Computed values

Calculations on Mn migration by the interstitial mechanism in TaB2 (P6/mmm) with r2SCAN yield a Q$_B$(Mn, TS) from Bader charge analysis of -0.07 e, a Mn magnetic moment at the saddle point of 0 μB, a saddle-point relaxation volume of 18.4 Å^3, a minimum Mn-B distance at the transition state of 1.97 Å and a minimum Mn-Ta distance at the transition state of 1.98 Å.